Computed values

Task: estimate the PBE+D2 result for GePd6Si2 (#174) (remark: doubtful: it includes the strain energy of another functional's geometry).
Answer: energy of formation -0.70 eV/atom

Q: What does DFT-PBEsol give for MoSi6W2 (#12) ((010) biaxial strain, ε = +1%) (remark: without LO-TO splitting)?
A: The top optical phonon is 429 cm-1.